Calculated properties

r²SCAN predicts that wurtzite GaN co-doped with Mg (25% of cation sites) and Mo (8.33% of cation sites) (zero pressure, one Ga32Mg12Mo4N48 SQS) (remark: the same calculation in r2SCAN+rVV10 missed its lab check; the gap is narrow, which makes responses unsure) has an in-plane optical dielectric constant (perpendicular to c) of 6.18 and an εzz^∞ (z ∥ c) of 6.34.

PBEsol on HSE06 geometries predicts that a F-for-O substitution in hafnon (hafnium silicate) (net charge 0, electron spin 1/2, roughly Cs local symmetry) (remark: this charge is never the stable one) has a total spin-up minus spin-down population of the F atoms of 0.00 electrons, a total spin-up minus spin-down population of the Hf atoms of 0.06 electrons, a total spin-up minus spin-down population of the O atoms of 0.43 electrons and a total spin-up minus spin-down population of the Si atoms of 0.51 electrons.

a collision-limit estimate on PBE0-D3(BJ) gives the gas-phase reaction Rh(allyl)(CO)3 → Rh(allyl)(CO)2 + CO (remark: not checked against measurements; at the collision or kT/h limit) an upper limit of log10 k∞ (k∞ in s⁻¹) at 300 °C of 13.1 and an upper limit of log10 k∞ (k∞ in s⁻¹) at 400 °C of 13.1.

HSE predicts that a P-for-N substitution complexed with a N monovacancy in wurtzite gallium nitride (P6_3mc) (charge 0, spin 1/2, about Cs symmetry, nucleus: P with 4 Ga at 2.21 to 2.26 Å, part of the defect, 3.57 Å from the atom with the most spin) has an atomic spin population (Voronoi partitioning) of -0.005 electrons, a local s-channel spin population (PAW-sphere projection) of -0.001 electrons and a local p-channel spin population (PAW-sphere projection) of -0.003 electrons.

r²SCAN on r²SCAN+rVV10 geometries predicts that a surface Ru atom (bonded to 9 Ru, and to Zn of the adsorbate; level with the adsorbate-free surface's top heavy atom; one of 3 alike) beside reacted ZnMe2 (split into CH3Zn (on Ru) and CH3 (on Ru)) on pristine Ru(0001) (coverage = 0.99/nm2) (remark: other products may be lower) has a ground-state partial charge on Ru from Bader analysis of -0.11 e and a Bader atomic charge q(Ru) in the core-hole final state, hole charge counted of -0.38 e.

DLPNO-CCSD(T)/CBS//B3LYP-D4 plus ωB97M-V/SMD solvation with no outer waters gives the aqueous equilibrium [Sc(H2O)7]³⁺ + Cl⁻ ⇌ [ScCl(H2O)7]²⁺ (remark: the same calculation in ωB97M-V/SMD missed its lab check; the method's mean absolute error on like measurements is 9.5 log units) a log K for binding at 25 °C of 6.9.

r²SCAN predicts that a P-for-Al substitution in alpha-alumina (R-3c) (net charge -2, off-centre P in the optimised geometry) has a distance r(P–O) to the 3 nearest O atoms adjacent to P or to its site before relaxation of 1.93 Å, a P–O bond-stretching force constant k (3 closest O among the neighbours of P and of its original site) of 2.5 eV/Å², a d(P–O) for the 4th–6th nearest O atoms among those neighbouring P or its original site of 2.82 Å and a k_stretch(P–O) for the 4th–6th closest O to P among those adjacent to it or to its initial site of 1.4 eV/Å².

DFT-LDA predicts that RP-structured Sr4Ti3O10 ((001) film clamped to the lattice of SrRuO3, space group Cmce) (remark: not checked against measurements; its symmetry isn't settled) has an E(strained) − E(stress-free) of 6.7 meV per formula unit, a mean biaxial stress (negative if compressive) of 1.3 GPa and a biaxial strain ε (ε > 0 for tension) of 0.40 %.